Computed values

Calculations on the (10-10) face of Ba5Co5O14 [P-3m1] with r²SCAN yield a surface energy γ of 0.8 J m-2. With r²SCAN, we obtain for the (100) face of Hf3GeO8 [I-42m] a surface energy γ of 1.7 J m-2. Calculations on the (01-11) face of Ho2O2S [P-3m1] with r2SCAN+rVV10 yield a surface energy γ of 1.0 J m-2. Calculations on the (211) surface of HfW [Pm-3m] with r²SCAN yield a surface energy γ of 2.4 J m-2. Calculations on the (11-20) face of Ba5Cr5O14 [P-3m1] with r²SCAN yield a surface energy γ of 0.8 J m-2. Calculations on the (012) surface of HfZr7 [Immm] with r²SCAN yield a surface energy γ of 1.8 J m-2. With r2SCAN+rVV10, we obtain for the (0001) face of Sr5Nb4O15 [P-3c1] a surface energy γ of 1.0 J m-2. With r2SCAN+rVV10, we obtain for the (112) surface of CuAu-ordered InAlAs2 [P-4m2] a surface energy γ of 0.8 J m-2. Calculations on the (10-1) surface of NiTeO4 [P21/c] with r²SCAN yield a surface energy γ of 1.1 J m-2. Calculations on the (001) face of W3Si4 [I4/mmm] with r²SCAN yield a surface energy γ of 2.6 J m-2. Calculations on the (001) face of CuAl3P2Te2 [P-4m2] with r²SCAN yield a surface energy γ of 0.4 J m-2. Calculations on the (112) face of HoMgSn [I4/mmm] with r²SCAN yield a surface energy γ of 0.9 J m-2. With r²SCAN, we obtain for the (010) face of AgCd2AlS4 [Cm] a surface energy γ of 0.4 J m-2. Calculations on the (103) face of MnCoAl2 [P4/mmm] with r²SCAN yield a surface energy γ of 2.0 J m-2. With r²SCAN, we obtain for the (105) face of NiAl2 [I4/mmm] (NM calculation) a surface energy γ of 1.8 J m-2. With r²SCAN, we obtain for the (100) face of Ag2GeTeS2 [Imm2] a surface energy γ of 0.3 J m-2.